Calculated properties

Q: What does r2SCAN+U give for orthorhombic FeO12Ti5 in F222, no. 22?
A: The theoretical bandgap is 0.8 eV.

Task: estimate the r2SCAN meta-GGA result for trigonal SnSrTe2Y2 in P-3m1, no. 164.
Answer: cell volume per atom 33 Å3/atom

Q: What does r2SCAN meta-GGA give for orthorhombic Ge2O6Tc in Pbcn, no. 60?
A: The cell volume per atom is 10 Å3/atom.

Task: estimate the HSE06+D3 result for tetragonal Cu2GeO4 in I41/a, no. 88.
Answer: theoretical minimum direct band gap 3.61 eV, crystallographic density D_x 5.48 g/cm^3 and energy above the convex hull of competing phases 128 meV/atom

Task: estimate the HSE06 hybrid DFT result for monoclinic Be23N22Si5 in Pm, no. 6.
Answer: theoretical minimum direct band gap 4.88 eV

Task: estimate the r2SCAN meta-GGA result for W3Re2B4C3 in R3m.
Answer: formation energy per atom -0.2 eV per atom

Q: What does r2SCAN meta-GGA give for monoclinic Ga2NTi2 in C2/m, no. 12?
A: The crystallographic density D_x is 6.15 g/cm^3, the energy above the convex hull of competing phases is 57 meV/atom, the atomisation energy per atom is 5.00 eV per atom and the density of states at the Fermi level is 0.33 per eV per atom.

Q: What does r2SCAN+rVV10 give for GdBi3O6 in R-3m?
A: The theoretical minimum direct band gap is 1.30 eV.

Q: What does QSGW with the vertex give for Si2O3F2 in P321?
A: The bandgap E_g (QSGW + vertex) is 11.69 eV and the smallest direct gap in vertex-corrected quasiparticle self-consistent GW is 11.89 eV.

Task: estimate the r2SCAN+U result for MgTi3O4 in C2/m.
Answer: crystallographic density D_x 4.51 g/cm^3, energy above the convex hull of competing phases 60 meV/atom and density of states at the Fermi level 0.09 per eV per atom

Q: What does r2SCAN meta-GGA give for cubic GaIrScZn in F-43m, no. 216?
A: The modulus of rigidity (G) is 43.4 GPa and the Young's modulus E is 119 GPa.

Task: estimate the r2SCAN meta-GGA result for triclinic CuF3Na in P-1, no. 2.
Answer: cell volume per atom 12 Å3/atom

Q: What does r2SCAN+U give for tetragonal CoO4Ti2 in I41/a, no. 88?
A: The cell volume per atom is 11 Å3/atom.

Task: estimate the r2SCAN+U+rVV10 result for orthorhombic FeO(OH)·H2O in Cmc21, no. 36.
Answer: crystallographic density D_x 3.12 g/cm^3 and energy above the convex hull of competing phases 111 meV/atom
As measured, Fe(OH)3 (monoclinic, P21/c) has a density of 3120 kg/m³.

Q: What does r2SCAN meta-GGA give for Co2SnGe in P-6m2?
A: The formation energy per atom is 0.1 eV per atom.

Q: What does r2SCAN meta-GGA give for monoclinic InO3Sc in C2/m, no. 12?
A: The formation energy per atom is -2.8 eV per atom.

Q: What does r2SCAN+rVV10 give for monoclinic BaO6STe in P21, no. 4?
A: The cell volume per atom is 15 Å3/atom.

Task: estimate the r2SCAN meta-GGA result for the (210) surface of orthorhombic Al2Hf3SiTa2 in Cmcm, no. 63.
Answer: surface formation energy 2.5 J m-2

Q: What does r2SCAN meta-GGA give for rhombohedral In5O4Sc in R-3m, no. 166?
A: The theoretical bandgap is 0.0 eV.

Q: What does r2SCAN meta-GGA give for RuCu3Si3 in C2/m?
A: The crystallographic density D_x is 7.05 g/cm^3, the energy above the convex hull of competing phases is 85 meV/atom, the atomisation energy per atom is 4.77 eV per atom and the density of states at the Fermi level is 0.20 per eV per atom.

Q: What does r2SCAN meta-GGA give for ZrIn2 in I41/amd?
A: The modulus of rigidity (G) is 51 GPa and the Young's modulus E is 128 GPa.

Q: What does r2SCAN+U give for hulsite (BFe3O5)?
A: The E(trial's own order) − E(lowest order found, collinear or not) is 13.3 meV per magnetic atom, the stabilisation energy of non-collinear magnetic order at fixed crystal structure is 0.0 meV per magnetic atom, the noncollinear stabilization energy relative to the most stable collinear configuration is 0.0 meV per magnetic atom, the energy gain of noncoplanar order over the lowest coplanar or collinear state is 0.0 meV per magnetic atom, the E_FM − E_min (minimum over collinear and non-collinear orders) is 64 meV per magnetic atom and the μ₀M (noncollinearity allowed) is 0.06 T.

Q: What does r2SCAN meta-GGA give for hexagonal B2Ba in P63/mmc, no. 194?
A: The crystallographic density D_x is 3.75 g/cm^3, the atomisation energy per atom is 5.05 eV per atom and the density of states at the Fermi level is 0.056 per eV per atom.

Task: estimate the r2SCAN meta-GGA result for the (100) surface of orthorhombic Ca3Pb2Po6Sn2SrTe2 in Fmmm, no. 69 (remark: may be polar).
Answer: surface formation energy 0.3 J m-2

Task: estimate the r2SCAN meta-GGA result for TiCrMnC in P4/nmm.
Answer: modulus of rigidity (G) 119 GPa and Young's modulus E 271 GPa

Q: What does r2SCAN meta-GGA give for trigonal Mg6N9Ti8 in P-3m1, no. 164?
A: The cell volume per atom is 12 Å3/atom.

Q: What does diffusion Monte Carlo on cohesion (with LDA's fixed nodes, against r2SCAN) give for tetragonal CO2 in P42/mnm, no. 136?
A: The ΔE_coh (DMC − DFT) is -0.06 eV per atom.

Task: estimate the r2SCAN meta-GGA result for tetragonal Au2CoFe in P4/nmm, no. 129.
Answer: formation energy per atom -0.1 eV per atom

Task: estimate the r2SCAN meta-GGA result for double perovskite Ba2MgO6Te.
Answer: formation energy per atom -2.5 eV per atom

Q: What does r2SCAN+rVV10 give for monoclinic AgGa4P3Se2 in C2/c, no. 15?
A: The cell volume per atom is 21 Å3/atom.

Task: estimate the DFT (PBEsol) result for tetragonal Mn2V in I4/mmm, no. 139.
Answer: crystallographic density D_x 8.02 g/cm^3, energy above the convex hull of competing phases 108 meV/atom and density of states at the Fermi level 1.17 per eV per atom

Q: What does r2SCAN meta-GGA give for orthorhombic BFe3 in Pnma, no. 62?
A: The magnetization μ_0M (r2SCAN) is 2.10 T.